First-principles data

Compound; Space group; Case; Theory; Remark; Result
TaW₅(331) surface; Cmmm; -; r2SCAN meta-GGA; -; electron work function 4.22 eV
MgGe₄V₂O₁₂(011) surface; P1; -; r²SCAN+U; -; E_ads (NH₃, metal/metalloid ion site) -1.06 eV
Cu₇MgIn₈Te₁₆(101) surface; I-4; -; r2SCAN meta-GGA; -; specific surface energy 0.26 J/m2
Pt17BO36; P-3m1; -; optB86b-vdW; -; magnetic moment per atom 0.00 Bohr magnetons per atom
Ca4Nb6O19; I23; (211) surface; HSE06, as a correction to r²SCAN+rVV10; "from the mean of two faces 0.3 eV apart; the crystal distorts in a learned potential"; "HSE06-calculated ionization energy (IE) 7.79 eV; electron affinity (EA) from the HSE06 hybrid functional 4.26 eV"
Be35NiSe36; P1; -; r2SCAN meta-GGA; -; calculated E_gap 1.01 eV
In2BiAs; I-42d; (001) surface; RPBE; relaxed again to a volume 10% larger than its try's; ΔE_OH* (RPBE) 0.56 eV
K2NiF4-type Pr₂NiO₄; -; -; r²SCAN+U; 4f moments left out; "maximum local magnetic moment 1.59 Bohr magnetons; magnetic polarization J 0.00 T; energetic preference for ferromagnetism over the lowest-lying alternative ordering -147 meV per magnetic atom"
KCuZnTe₂; Pnma; -; r2SCAN meta-GGA; -; "G-modulus 16 GPa; E-modulus 41 GPa"
Na₃U₄O₁₂(301) surface; Im-3; -; r2SCAN meta-GGA; -; specific surface energy 1.08 J/m2
ordered Sc₁.₅Al₀.₅N; P6₃/mmc; -; r2SCAN meta-GGA; -; "degree of elongation of the equilibrium particle shape 1.38; degree of flatness of the equilibrium particle shape 1; percentage area of the main crystallographic form in the equilibrium habit 55 %; area-weighted mean surface energy from the Wulff construction 1.58 J/m2; formation energy of a 5 nm nanoparticle -1.385 eV/atom; equilibrium morphology sphericity 0.92"
BaPd(SeO₃)₂; C2/c; -; r2SCAN meta-GGA; -; ΔHf -1.40 eV/atom